First-principles data

* SnBiTe3 (R-3, no. 148): rVV10 elastic stiffness coefficient c44 12.47 GPa, Poisson's ratio νH in the Hill approximation 0.293